First-principles data

compound & space group & theory & CIE L* & a* value & b* coordinate in CIELAB colour space & C* \\
\hline
Y$_2$Pt$_4$AgAl$_3$ & P$\bar{4}$m2 & DFT (r2SCAN) & 80 & -1 & 16 & 16 \\
LaZr & Pbcm & DFT (r2SCAN) & 84 & 1 & 0.00 & 1 \\
Ca$_2$Pd$_4$AuAs$_3$ & P$\bar{4}$m2 & DFT (r2SCAN) & 76 & 1 & 9 & 9 \\
Pd$_4$Bi$_3$ & I4/mmm & DFT (r2SCAN) & 82 & 2 & 8 & 9 \\
NbPt$_6$Sn & P4/mmm & DFT (r2SCAN) & 81 & 0.00 & -2 & 2 \\
HfNb2Sn & P4/mmm & DFT (r2SCAN) & 80 & -1 & 0.00 & 1 \\
Cu2FeGa & P4/mmm & DFT (r2SCAN) & 85 & 1 & 1 & 1 \\
Ba$_2$ZnBiAs & Cmc2$_1$ & r2SCAN+rVV10 & 71 & -2 & -1 & 2 \\
Ni$_3$GeP & Cm & DFT (r2SCAN) & 78 & 1 & 7 & 7 \\
Mg2ScLa & P4/mmm & DFT (r2SCAN) & 84 & 0.00 & 5 & 5 \\
AuSbAs$_2$ & R3m & DFT (r2SCAN) & 95 & 0.00 & 0.00 & 0.00 \\
Ba$_2$AgAuAs$_2$ & P$\bar{6}$m2 & r2SCAN+rVV10 & 74 & -6 & 5 & 8 \\
Ba$_4$Pd$_3$Cu & Pmm2 & DFT (r2SCAN) & 71 & -1 & 2 & 2 \\
BaCaPd & P2$_1$/m & DFT (r2SCAN) & 76 & -1 & 15 & 15 \\
Ba$_2$Pd$_6$AlGe & C2/m & DFT (r2SCAN) & 77 & -1 & -3 & 3 \\
La$_2$CoPtC & P4/mmm & DFT (r2SCAN) & 76 & 0.00 & 7 & 7 \\
NiPdSe4 & P2/m & r2SCAN+rVV10 & 85 & -2 & 2 & 2 \\
TiPTe & Immm & DFT (r2SCAN) & 74 & 1 & -4 & 4 \\
SrLa$_2$Se$_3$ & P$\bar{3}$m1 & r2SCAN+rVV10 & 47 & -5 & 7 & 9 \\
VZn$_6$ & Fm$\bar{3}$m & DFT (r2SCAN) & 71 & 5 & -4 & 6 \\
MnPt$_2$Cu & I4/mmm & DFT (r2SCAN) & 79 & 0.00 & -1 & 1 \\
Co$_2$Pd$_2$O$_7$ & Fd$\bar{3}$m & r2SCAN+U & 58 & 1 & -16 & 16 \\
Ca$_2$AgZn$_3$Sn$_4$ & P$\bar{4}$m2 & DFT (r2SCAN) & 78 & 0.00 & -6 & 6 \\
shandite-type Ni$_3$Tl$_2$S$_2$ & - & DFT (r2SCAN) & 72 & 3 & -1 & 3 \\
V$_3$ZnN & Cmcm & DFT (r2SCAN) & 79 & 1 & 0.00 & 1 \\
Pd$_2$Ag$_5$Al & Pbam & DFT (r2SCAN) & 86 & 3 & 15 & 15 \\
Ba$_2$CuAg$_3$Sb$_4$ & P$\bar{4}$m2 & r2SCAN+rVV10 & 70 & -1 & -7 & 7 \\
SrMgBi$_2$ & I4/mmm & r2SCAN+rVV10 & 63 & -2 & -14 & 15 \\
Pd$_3$Te$_4$ & C2/m & DFT (r2SCAN) & 87 & -1 & 7 & 7 \\
gamma-iron disilicide & - & DFT (r2SCAN) & 79 & 4 & 35 & 35 \\
Sr$_2$IrSi & R3m & r2SCAN+rVV10 & 75 & -10 & 4 & 11 \\
CaRh$_2$In & Fm$\bar{3}$m & DFT (r2SCAN) & 78 & -3 & 4 & 5 \\